Calculated properties

Calculations on MgPt5Te (P4/mmm) with r2SCAN yield a plasma frequency of 2.38 eV, a v<sub>F</sub>,rms of 4.85 ×10⁵ m/s, a resistivity–mean free path product (ρλ) of 45.2 ×10⁻¹⁶ Ω m², a ħω_p,min of 2.20 eV, a max. plasma freq. of 2.47 eV and a figure of merit ρλ along the optimal transport axis of 40.4 ×10⁻¹⁶ Ω m². Calculations on BiSr<sub>3</sub>Se<sub>4</sub> (I4/mmm) with r2SCAN+rVV10 yield a plasma frequency of 4.13 eV, a v<sub>F</sub>,rms of 13.0 ×10⁵ m/s, a resistivity–mean free path product (ρλ) of 37.6 ×10⁻¹⁶ Ω m², a ħω_p,min of 0.16 eV, a max. plasma freq. of 5.05 eV and a figure of merit ρλ along the optimal transport axis of 25.1 ×10⁻¹⁶ Ω m².